Calculated properties

SevenNet-0 (machine-learned potential) run on tetragonal YbPd5Al2 [I4/mmm] (remark: without LO-TO splitting) finished: highest-frequency Γ mode without LO–TO splitting = 324 cm⁻¹
PET-MAD-S 1.6 (machine-learned potential) run on tetragonal LaWO4 [I41/a] (remark: without LO-TO splitting) finished: highest-frequency Γ mode without LO–TO splitting = 908 cm⁻¹